Computed values

potassium strontium fluoride (KSrF$_{4}$) (I4$_{1}$/amd, #141) was studied in r2SCAN, where its saturation magnetization equals 0.11 T and its P(E$_{F}$) equals -100 %.
Within r2SCAN, gadolinium cobalt boride (GdCo$_{4}$B$_{4}$) (P4$_{2}$/nmc, #137) is found to have a saturation magnetization of 1.28 T and a P(E$_{F}$) of 63 %.
barium lanthanum titanium oxide (BaLaTi$_{2}$O$_{6}$) (P4/mmm, #123) was studied in r²SCAN+U, where its saturation magnetization equals 0.093 T and its P(E$_{F}$) equals 98 %.
YTi2Sn (Cmcm) was studied in r2SCAN, where its saturation magnetization equals 0.047 T and its P(E$_{F}$) equals 19 %.
CuMg$_{2}$(PO$_{4}$)$_{2}$ (P$\bar{1}$, #2) was studied in r²SCAN+U, where its saturation magnetization equals 0.081 T.
francium silver fluoride (Fr$_{4}$Ag$_{3}$F$_{10}$) (I4/mmm, #139) was studied in r2SCAN, where its saturation magnetization equals 0.053 T and its P(E$_{F}$) equals -7 %.
Within r2SCAN, Ta$_{4}$Ru$_{5}$Al intermetallic (P4/mmm, #123) is found to have a saturation magnetization of 0.052 T and a P(E$_{F}$) of -20 %.
Within r²SCAN+U, barium neptunium oxide (Ba$_{6}$NpO$_{8}$) (Fm$\bar{3}$m, #225) is found to have a saturation magnetization of 0.11 T.
Fr$_{8}$I$_{3}$Br$_{4}$ (C2/m, #12) was studied in r²SCAN+rVV10, where its saturation magnetization equals 0.013 T.
Within r2SCAN, lithium lead manganese oxide (LiPb$_{2}$MnO$_{6}$) (R3, #146) is found to have a saturation magnetization of 0.21 T and a P(E$_{F}$) of -37 %.
Within r2SCAN, CoZn$_{3}$ intermetallic (I4/mmm, #139) is found to have a saturation magnetization of 0.24 T and a P(E$_{F}$) of 53 %.
Within r2SCAN, barium europium fluoride (Ba$_{3}$EuF$_{10}$) (P$\bar{1}$, #2) is found to have a saturation magnetization of 0.25 T and a P(E$_{F}$) of 100 %.
V$_{2}$MnIr$_{3}$ intermetallic (Cmmm, #65) was studied in r2SCAN, where its saturation magnetization equals 0.18 T and its P(E$_{F}$) equals -25 %.
NaPu3Br8 (#166) was studied in r²SCAN+rVV10, where its saturation magnetization equals 0.49 T and its P(E$_{F}$) equals 100 %.
cesium uranium neptunium selenide (Cs$_{3}$UNp$_{2}$Se$_{6}$) (C2/m, #12) was studied in r²SCAN+rVV10, where its saturation magnetization equals 0.31 T.
Within r²SCAN+rVV10, rubidium neptunium plutonium selenide (Rb$_{2}$NpPu$_{2}$Se$_{6}$) (C2/m, #12) is found to have a saturation magnetization of 0.41 T.
CoNi2 (C2/m) was studied in r2SCAN, where its saturation magnetization equals 1.22 T and its P(E$_{F}$) equals -72 %.
Within r2SCAN, VFe2Rh3 (Cmmm) is found to have a saturation magnetization of 0.96 T and a P(E$_{F}$) of -43 %.
Within r2SCAN, yttrium aluminum telluride (Y$_{5}$Al$_{2}$Te) (I4/mcm, #140) is found to have a saturation magnetization of 0.16 T and a P(E$_{F}$) of 61 %.
Within r²SCAN+rVV10, C12H20Cl2CuN4O12 (P-1) is found to have a saturation magnetization of 0.025 T.
Within r2SCAN, Ba5Ag2Bi (I4/mcm) is found to have a saturation magnetization of 0.012 T and a P(E$_{F}$) of 5 %.
Within r2SCAN, HfTi6Sn (Amm2) is found to have a saturation magnetization of 0.35 T and a P(E$_{F}$) of 0.0 %.
YFe$_{4}$Sn$_{6}$ intermetallic (I$\bar{4}$2m, #121) was studied in r2SCAN, where its saturation magnetization equals 0.48 T and its P(E$_{F}$) equals 4 %.
Within r2SCAN, Zr$_{3}$Ti$_{2}$In$_{3}$ intermetallic (P6$_{3}$/mcm, #193) is found to have a saturation magnetization of 0.13 T and a P(E$_{F}$) of -48 %.
Within r²SCAN+U, Eu2BiFeO7 (Imma) is found to have a saturation magnetization of 1.36 T and a P(E$_{F}$) of 100 %.
KSrTiF6 (Imma) was studied in r²SCAN+U, where its saturation magnetization equals 0.079 T.
Nb3Ni3C (Fd-3m) was studied in r2SCAN, where its saturation magnetization equals 0.16 T and its P(E$_{F}$) equals 16 %.
Within r²SCAN+U, beryllium manganese protactinium oxide (BeMnPaO$_{5}$) (C2/c, #15) is found to have a saturation magnetization of 0.53 T.
Within r2SCAN, Cr$_{2}$MnGeN (I4/mcm, #140) is found to have a saturation magnetization of 0.19 T and a P(E$_{F}$) of 9 %.
cobalt manganese nitride (CoMn$_{3}$N$_{4}$) (I$\bar{4}$2m, #121) was studied in r2SCAN, where its saturation magnetization equals 1.07 T and its P(E$_{F}$) equals 95 %.
Within r2SCAN, CsYbP2O7 (P21/c) is found to have a saturation magnetization of 0.065 T.
rubidium platinum neptunium oxide (Rb$_{2}$PtNp$_{3}$O$_{12}$) (R$\bar{3}$m, #166) was studied in r2SCAN, where its saturation magnetization equals 0.037 T.